Calculated properties

Crystal; Symmetry; Case; Theory; Density of states within about 0.2 eV of the Fermi level [states/eV per atom]
La6In2C; Fm-3m; at 6 GPa; optPBE-vdW; 0.958